{"compound": "Cs2Mg2KTlTe4", "space_group": "Cm", "system": "+3% shear strain between [100] and [010]", "method": "DFT-r2SCAN", "remark": "doubtful", "orientationally averaged effective hole mass (harmonic average) [mₑ]": 0.751}
{"compound": "ThZrTiO6", "space_group": "Cm, #8", "system": "uniaxially strained by -1.6% along [100]", "method": "DFT-PBEsol", "orientationally averaged effective hole mass (harmonic average) [mₑ]": 1.537, "strain energy Es [meV/atom]": 1.654, "uniaxial stress σ (positive in tension) [GPa]": -2.358}
{"compound": "Cs2NaLaF6", "space_group": "I4/m, #87", "system": "at the lattice parameters of Rb2NaLaF6", "method": "DFT-PBEsol", "remark": "doubtful", "orientationally averaged effective hole mass (harmonic average) [mₑ]": 7.076}
{"compound": "C24H16", "space_group": "P2_1, #4", "method": "HSE06+D3(BJ)", "remark": "doubtful", "orientationally averaged effective hole mass (harmonic average) [mₑ]": 3.366}
{"compound": "In2GaSe2S", "space_group": "P3m1, #156", "system": "strained +1.2% in shear between [1-100] and [0001]", "method": "r²SCAN+D3(BJ)", "orientationally averaged effective hole mass (harmonic average) [mₑ]": 0.295, "strain energy Es [meV/atom]": 0.112, "σ_shear [GPa]": 0.122}
{"compound": "TlSbF4", "space_group": "C2, #5", "method": "DFT (LDA)", "orientationally averaged effective hole mass (harmonic average) [mₑ]": 1.660}
{"compound": "Rb2TaNbO6", "space_group": "Imm2, #44", "system": "at the lattice parameters of K2TaNbO6", "method": "mBEEF", "remark": "doubtful", "orientationally averaged effective hole mass (harmonic average) [mₑ]": 1.508}
{"compound": "Se2S", "space_group": "C2", "method": "DFT (LDA)", "remark": "doubtful", "orientationally averaged effective hole mass (harmonic average) [mₑ]": 0.452}